Simulation summary

r2SCAN run on O vacancy near the amorphous Al2O3/amorphous InGaZnO4 interface, a-Al2O3 side, 2.0 Å from interface 1, local coordination 2 Al + 1 In, Fermi level at the valence band maximum of a-InGaZnO4, O2 molecule reference (remark: one site in one model; a lower structure may be missing; not checked against measurements) finished: formation energy (q = +2) = 0.91 eV
LAK on r2SCAN geometries run on amorphous In-Ga-Zn-O (In:Ga:Zn = 2:1:1), O atom (bonded to 2 In and 1 Zn at 2.06 to 2.18 Å), non-defective cell, melt-quench realization 2 (remark: such values missed their lab check; a learned potential made the glass) finished: oxygen-17 quadrupolar coupling C_Q = 2.00 MHz